{"compound": "V_O with SH added, near the amorphous HfO2/amorphous In2O3 interface", "system": "0.6 Å into the a-In2O3 from interface 1", "method": "hybrid DFT (HSE06)", "remark": "one site in one model; a lower structure may be missing; the passivant doesn't stay bonded at the defect; not checked against measurements", "dissociation energy into the defect plus a free SH radical (positive if bound), charge +2 conserved [eV]": 0.87, "energy needed to detach the bound SH as a free radical when the Fermi level lies at the conduction band minimum (CBM) of amorphous In2O3 [eV]": 2.22}
{"compound": "V_O–SH complex near the a-SiO2/a-InGaZnO4 interface (model 2)", "system": "0.5 Å into the a-InGaZnO4 from interface 1", "method": "HISS", "remark": "one site in one model; includes a wider rearrangement of the stack; the passivant doesn't stay bonded at the defect; not checked against measurements", "dissociation energy into the defect plus a free SH radical (positive if bound), charge +1 conserved [eV]": 4.57, "energy needed to detach the bound SH as a free radical when the Fermi level lies at the conduction band minimum (CBM) of amorphous InGaZnO4 [eV]": 4.11}
{"compound": "Si dangling bond (backed by two N and one O) with added SH near the interface of Si4O5N2 on Si(001)", "system": "1.9 Å into the a-Si4O5N2 from interface 1", "method": "DFT (r2SCAN)", "remark": "one site in one model; the site was built around H, so may be tight; a lower structure may be missing; not checked against measurements", "dissociation energy into the defect plus a free SH radical (positive if bound), charge 0 conserved [eV]": 3.48, "binding energy (positive if bound) relative to a free SH radical (Fermi level at the VBM of Si) [eV]": 2.79, "binding energy (positive if bound) relative to a free SH radical (Fermi level at mid-gap of Si) [eV]": 3.17, "binding energy (positive if bound) relative to a free SH radical (Fermi level at the CBM of Si) [eV]": 3.48}